Computed values

1. rhombohedral La2YB6 [R-3m, rhombohedral]: LDA (VWN) calculated band gap Eg 0.00 eV
2. tetragonal GaPSe4 [P-42c, tetragonal], antimony atom occupying a selenium lattice site (Sb(Se)), 1 out of 32: r2SCAN+D3(BJ) net μ_spin per cell 1 μ_B, maximum spin magnetic moment on a single atom 0.185 μ_B